DFT results

TaSi2 (tantalum disilicide) in P6222, substrate-free layer, 0.78 nm thick, parallel to the (10-10) plane, 11 atomic layers, both faces Si-terminated and cut 0.66 Å above the next Si layer, 300 K, current along [1-210], by projection on atomic spheres by r2SCAN -> layer-resolved ballistic conductance fraction (layer 1 from the top, Si plane) 9.4 %, layer-resolved ballistic conductance fraction (layer 2 from the top, Si plane) 3.1 %, layer-resolved ballistic conductance fraction (layer 3 from the top, Ta plane) 22.5 %, layer-resolved ballistic conductance fraction (layer 4 from the top, Si plane) 2.6 %, layer-resolved ballistic conductance fraction (layer 5 from the top, Si plane) 2.7 %, layer-resolved ballistic conductance fraction (layer 6 from the top, Ta plane) 16.7 %
Al3 Pt2 in P-3m1, substrate-free layer, 1.06 nm thick, parallel to the (01-12) plane, 15 atomic layers, 300 K, current along [2-1-10], by projection on atomic spheres by r2SCAN -> layer-resolved ballistic conductance fraction (layer 1 from the top, Al plane) 1.8 %, relative contribution of atomic layer 2 from the top (aluminum and platinum) to the ballistic conductance 19.1 %, layer-resolved ballistic conductance fraction (layer 3 from the top, Al plane) 2.1 %, layer-resolved ballistic conductance fraction (layer 4 from the top, Al plane) 1.2 %, relative contribution of atomic layer 5 from the top (aluminum and platinum) to the ballistic conductance 15.8 %, layer-resolved ballistic conductance fraction (layer 6 from the top, Al plane) 1.1 %